First-principles data

Within r²SCAN+rVV10, tetrakis(dimethylamido)hafnium adsorbed on a full inhibitor layer of isopropanol (bound by iPrOH → C3H7O* + ½ H2; 3.4 per nm²) on clean (111) surface of copper (1.48 nm² supercell) (remark: not checked against measurements) is found to have an adsorption energy of the intact molecule, negative when bound of -0.65 eV.
Within optB88-vdW//r²SCAN+rVV10, H2 adsorbed on amorphous HfO2 surface of 6.7 OH/nm² carrying the O-WF5* product of the WF6 step O-H* + WF6 → O-WF5* + HF (1.19 nm² supercell) (remark: not checked against measurements; one patch of a glass that a learned potential made; the precursor's own reaction is doubtful) is found to have an adsorption energy of the intact molecule, negative when bound of -0.14 eV.
Within RPBE//r²SCAN+rVV10, H2O adsorbed on a full inhibitor layer of HCOOH (bound by HCOOH → CHO2* + ½ H2; 7.4 per nm²) on clean (110) surface of tungsten (1.48 nm² supercell) (remark: r2SCAN+rVV10 missed its lab check on layers' densities and losses) is found to have an adsorption energy of the intact molecule, negative when bound of -0.17 eV.
Bis(hexafluoroacetylacetonato)copper adsorbed on a-SiO2 with an OH site density of 4.1 sites/nm² (2.90 nm² supercell) was studied in r²SCAN+rVV10 (remark: not checked against measurements; one patch of a glass that a learned potential made; the slab has a lower form), where its adsorption energy of the intact molecule, negative when bound equals -1.41 eV.
Bis(cyclopentadienyl)nickel adsorbed on a full inhibitor layer of (dimethylamino)trimethylsilane (bound by SiMe3(NMe2) → SiC5H14N* + ½ H2; 1.9 per nm²), less one molecule per cell, on clean (0001) surface of ruthenium (1.57 nm² supercell) was studied in r²SCAN+rVV10 (remark: not checked against measurements), where its adsorption energy of the intact molecule, negative when bound equals -3.59 eV.
H2 adsorbed on TiN(111), with a full layer of O in the places of the next N, and H on one O in three, carrying the product of Ru(chd)(CO)3 → Ru(chd)(CO)2* + CO (0.93 nm² cell) was studied in RPBE//r²SCAN+rVV10 (remark: not checked against measurements), where its adsorption energy of the intact molecule, negative when bound equals 0.00 eV.
SiCl4 adsorbed on Si0.5Ge0.5(100)-(2×1), with one Cl on each dimer atom (1.22 nm² cell) was studied in optB88-vdW//r²SCAN+rVV10 (remark: not checked against measurements; one random arrangement of the alloy), where its adsorption energy of the intact molecule, negative when bound equals -0.38 eV.
Within r²SCAN+rVV10, H2 adsorbed on amorphous Si3N4 with 4.3 NH2 and 4.3 NH per nm², carrying the product of N-H* + Ru(dmpd)2 → N-Ru(dmpd)* + Hdmpd (1.16 nm² supercell) (remark: not checked against measurements; one patch of a glass that a learned potential made; the precursor's own reaction is doubtful; the slab has a lower form) is found to have an adsorption energy of the intact molecule, negative when bound of -0.18 eV.
Within rev-vdW-DF2//r²SCAN+rVV10, MoF6 adsorbed on GaN(0001) with a mixed 3:1 OH:H2O termination, one group on every top Ga atom (1.05 nm² supercell) (remark: not checked against measurements; includes a surface proton's move; the polar slab has an unscreened field; the slab has a lower form) is found to have an adsorption energy of the intact molecule, negative when bound of -1.33 eV.
H2 adsorbed on amorphous Al2O3 with 7.2 OH per nm² after RuCp2 chemisorption by O-H* + RuCp2 → O-Ru(C5H5)* + CpH (1.11 nm² supercell) was studied in optB88-vdW//r²SCAN+rVV10 (remark: not checked against measurements; a bond of the adsorbed molecule is much longer than in the gas; one patch of a glass that a learned potential made; the slab has a lower form), where its adsorption energy of the intact molecule, negative when bound equals -0.12 eV.
Within HSE06-D3(BJ)//r²SCAN+rVV10, tetrakis(dimethylamido)hafnium adsorbed on a full inhibitor layer of 3-hexyne (bound by hexyne + H* → C6H11*; 2.7 per nm²), less one molecule per cell, on amorphous MoO3 surface bearing 4.1 OH groups per square nanometer, a model of the native oxide on Mo metal (1.46 nm² supercell) (remark: not checked against measurements; one patch of a glass that a learned potential made) is found to have an adsorption energy of the intact molecule, negative when bound of -0.91 eV.